{"formula": "hexagonal AgAlO2", "sg": "#194", "case": "As replacing Al (AsAl), substitution level 1/8", "xc": "HSE06", "lattice constant a [Å]": 2.934, "lattice constant c [Å]": 12.27, "mean distance from the doped site to its 6 nearest neighbours [Å]": 2.075, "change in volume per atom [%]": 3.646}
{"formula": "tetragonal V2Co2Zn", "sg": "#127", "xc": "r2SCAN", "lowest optical phonon at the zone centre (negative if imaginary) [cm⁻¹]": 111.9}
{"formula": "cubic V7Ni", "sg": "#229", "case": "Co replacing Ni (Co_Ni), substitution level 1/4", "xc": "PBEsol", "density of states within about 0.4 eV of the Fermi level [states/eV per atom]": 1.319}
{"formula": "trigonal ordered WS0.5Se0.5Te", "sg": "#156", "case": "Sb replacing Te (SbTe) (site 1 of 2), 25% Sb-doped", "xc": "rev-vdW-DF2", "remark": "doubtful", "net spin moment of the cell [μB]": 0.217, "largest spin moment on one atom [μB]": 0.103}
{"formula": "tetragonal MgLaZn2In", "sg": "#119", "xc": "HSE12+SOC", "calculated band gap [eV]": 0.0}
{"formula": "orthorhombic V6Mo5In", "sg": "#71", "xc": "PBEsol", "volume [Å³ per atom]": 14}
{"formula": "HfS2", "case": "Zr replacing Hf (ZrHf) in a sheet, substitution level 1/16", "xc": "HISS", "ionization energy [eV]": 7.5}
{"formula": "hexagonal NbV2", "sg": "#194", "case": "(10-10) slab, d_slab = 8.7 Å", "xc": "HSE06", "work function [eV]": 3.9}